DFT results

MnFeSi2 (Fm-3m) by r²SCAN+DMFT at 600 K with a fixed double counting, paramagnetic, from the conductivity under 0.5 eV -> DMFT plasma energy from the partial conductivity sum rule with a cutoff of 0.5 eV 5.01 eV
Al2CS (P-3m1), temperature: 300, mass of: C, mass: 72.6 by Boltzmann equation in r²SCAN+rVV10, with C's mass set to 72.6 -> average lattice thermal conductivity at 300 K (BTE, r2SCAN) with the atomic mass of one element changed 47.34 W m-1 K-1, largest eigenvalue of κ_lat (r2SCAN, phonon BTE, T = 300 K, one element's mass altered) 69.40 W m-1 K-1, κ_lat along the lowest-conductivity axis (T = 300 K, BTE, r²SCAN, mass of one atomic species changed) 3.23 W m-1 K-1, κ_lat anisotropy ratio (max/min) at 300 K from the r2SCAN phonon BTE with mass substitution on a single element 21.51, isotopically pure average lattice thermal conductivity at 300 K (r2SCAN, BTE, one element's mass changed) 47.79 W m-1 K-1, mean fractional linewidth ⟨Γ/ω⟩ at T = 300 K from the phonon BTE (r2SCAN, one element assigned a different mass) 0.53 %
chalcopyrite magnesium silicon arsenide by DFT (r2SCAN) -> average sound velocity vm 3.31 km s⁻¹, maximum speed of sound in any direction 5.90 km s⁻¹, lowest elastic wave velocity along any direction 2.23 km s⁻¹, polycrystalline acoustic impedance 19.8 MRayl, Cahill minimum thermal conductivity κ_min at 300 K 0.71 W m-1 K-1
LaPdIn5 (P4/mmm), (100)-oriented surface by r²SCAN+rVV10 -> surface energy 0.96 J m-2
CaY2O4 (Pnma) by PBE0 -> calculated band-gap energy 6.13 eV
Sr2B2O5 (strontium pyroborate) (P2_1/c) by HSE06, on the structure from r²SCANh -> electronic contribution to the relative permittivity at the HSE06 level 2.65
NiTa8C4S8 (R-3m) by r²SCAN, for the best-conducting or the mean polarisation (remark: above a zero of ε1 at 1.88 eV that is too damped to count) -> lowest plasmon energy for the electric field along the most conductive direction or averaged over directions 22.55 eV
LiZn2AlSe4 (I-42m), temperature: 300 by DFT (PBEsol) -> c-axis lattice thermal conductivity at 300 K (BTE, PBEsol) 9.74 W m-1 K-1
Ca4CdTl3 (I4/mmm) by the Boltzmann equation for a metal (r²SCAN, scaled by Ziman's formula, with PBEsol's spin-orbit correction) -> phonon contribution to the resistivity at 77 K from Ziman's formula with the r2SCAN functional and any spin-orbit coupling (SOC) correction 8.10 μΩ cm
pyrite-type CdSe2 by AMSET without the carriers' screening of phonons (r²SCAN's bands fitted to HSE06's, with spin-orbit coupling) -> AMSET-calculated hole mobility μh at 600 K 21 cm²/(V s), maximum p-type power factor at 600 K from AMSET 21.0 μW/(cm K²), Seebeck coefficient calculated with AMSET at 600 K and a hole concentration of 10¹⁹ cm⁻³ 430 μV K⁻¹, figure of merit zT at 600 K and optimal hole doping, using an assumed value of κl 0.75, AMSET-calculated p-type mobility at 600 K along the axis with the second-highest mobility 21 cm²/(V s), intrinsic hole–polar-phonon scattering rate at 600 K 167.8 per ps
Mg2SeS (R-3m), temperature: 600, bands: hse06, carriers: electrons, doping: 19 by strained cells' stresses (r²SCAN+rVV10) -> AMSET input longitudinal modulus 144 GPa
CrVO4 (C2/m) by r²SCAN+U -> ρ 4.05 g/cm3, decomposition energy (negative if stable) 31 meV per atom
K2ZnS2 (Ibam), temperature: 300, mass of: K, mass: 200.0 by Boltzmann equation in r²SCAN, with K's mass set to 200 -> share of κ_lat due to interband phonon tunnelling at 300 K (r2SCAN, Boltzmann equation, mass substitution on one element) 6.89 %, Γ_4ph/Γ_total of heat-carrying phonons at 300 K (r2SCAN, BTE, mass of one element changed) 16.2 %, mean free path Λ50 at which the normalized cumulative κ_lat reaches 0.5 (r²SCAN BTE, one element's mass modified, T = 300 K) 25.0 nm, lattice thermal conductivity along the a axis at 300 K from the Boltzmann transport equation in r2SCAN with the atomic mass of one element changed 1.21 W m-1 K-1, b-axis lattice thermal conductivity at 300 K (BTE, r2SCAN) with the atomic mass of one element changed 0.97 W m-1 K-1, lattice thermal conductivity along the c axis at 300 K (BTE, r2SCAN, one element's mass modified) 1.85 W m-1 K-1
Mg4Te3Se (Pmn2_1), (100)-oriented surface by r²SCAN+rVV10 -> surface energy 0.47 J m-2
Nb2Ni3Se8 (Pbam) by hybrid DFT (HSE06) -> calculated band-gap energy 0.64 eV
TmMn6Ga2Sn4 (P6/mmm) by DFT (r2SCAN) (remark: 4f moments left out) -> largest site-resolved magnetic moment 3.55 μ_B, Js 0.00 T, spin polarization ratio at the Fermi energy (absolute value) 0.00 %, energy gain of the FM state over the most stable alternative spin configuration -4 meV per magnetic atom